Computed values

1. Br5Cd3I (Pmn2_1): HSE06 with spin-orbit coupling CBM Rashba splitting coefficient calculated with HSE06 0.13 eV Å, fraction of the CBM spin texture along a single axis (HSE06) 69 %, overall uniaxial spin fraction at the conduction band minimum in HSE06 69 %, ΔE_valley (VBM, HSE06) 0.000 meV, difference between the minimum direct gap and the fundamental gap (HSE06+SOC) 0.01 eV
2. MoO3·2H2O (C2/m): r2SCAN+rVV10 calculated band gap 3.57 eV
3. HgZn3 (P-6m2): r²SCAN mass per unit volume 9.47 g/cm³, formation energy ΔEcp relative to the most competing phases 161 meV per atom, atomisation energy per atom 1.06 eV/atom, N(EF) 0.21 per eV per atom
4. LaOsN2 (P4/mmm): r²SCAN net magnetic moment μ 0.00 Bohr magnetons per atom
5. AsP2Rb2 (Fmmm): r²SCAN V/N 33.4 Å3/atom
6. RbNaSiO3 (P21): r2SCAN+rVV10 calculated minimum direct energy gap 4.85 eV
7. FrLaO2 (P6_3/mmc): HSE total (electronic + ionic) dielectric constant 24.0
8. I2Si (R-3m): r2SCAN+D4 enthalpy of formation -0.03 eV/atom
9. Br2NbO (C2): an independent-particle absorption spectrum (r2SCAN+rVV10, shifted to HSE06's gap) birefringence at 589 nm 0.649, refractive index at 589 nm 2.60, calculated absorption onset relative to the band gap 0.33 eV
10. CsLiO (Pnma): r²SCAN mass per unit volume 4.44 g/cm³, formation energy ΔEcp relative to the most competing phases 45 meV per atom, atomisation energy per atom 3.20 eV/atom
11. Li2NiSi2 (I4_1/amd): r²SCAN ω_max(Γ) without LO-TO splitting 526 cm^-1, min. optical phonon freq. 147 cm^-1, RMS phonon frequency 325 cm^-1
12. ZrGe2F6 (C2/m): r2SCAN+D4 enthalpy of formation -2.72 eV/atom
13. Ga2MgTe4 (I-42m): r2SCAN+rVV10 V/N 31.6 Å3/atom
14. H4InRb (I4_1/a): HSE calculated band gap 5.14 eV
15. Li8BaAl (R-3m): r²SCAN net magnetic moment μ 0.00 Bohr magnetons per atom
16. B19 AuCd (Pmma): r2SCAN+rVV10 mass per unit volume 13.94 g/cm³, formation energy ΔEcp relative to the most competing phases -14 meV per atom, atomisation energy per atom 2.79 eV/atom, N(EF) 0.25 per eV per atom [measured: AuCd (trigonal, P31m): density = 14.02 g/cm³ (298 K, X-ray density, X-ray diffraction)]
17. sodalite-type Al6Ca4O13: r²SCAN mass per unit volume 2.59 g/cm³, atomisation energy per atom 6.19 eV/atom [measured: density = 2.5 g/cm³ (sodalite type, single crystal, directly measured density)]
18. Cl3Sc (P6_3/mcm), start: r²SCAN: G₀W₀@r2SCAN minimum direct G0W0 band gap (r2SCAN starting point) 5.90 eV, difference between the direct and fundamental band gaps (G0W0 from r2SCAN) 0.00 eV
19. delafossite CoCuO2, temperature: 300: r²SCAN 4-phonon to total scattering rate ratio for heat-carrying modes (phonon BTE, r2SCAN, 300 K) 12 %, MFP below which phonons contribute 50% of κ_lat at 300 K (r²SCAN, BTE) 138.4 nm
20. CaHfO3 (Ima2): HSE calculated band gap 5.83 eV
21. Mo2Se6W (P-6m2): r2SCAN+D4 enthalpy of formation -0.70 eV/atom
22. As6Ga5Si9 (P-4m2): r²SCAN mass per unit volume 4.05 g/cm³, formation energy ΔEcp relative to the most competing phases 55 meV per atom, atomisation energy per atom 3.86 eV/atom, N(EF) 0.16 per eV per atom
23. CaNNi (P4/mmm), compare: structure: RPBE against the same structure RPBE energy relative to the lower-energy structure reported for its trial 29 meV per atom
24. O4Sn3 (Pnma): r²SCAN enthalpy of formation -1.57 eV/atom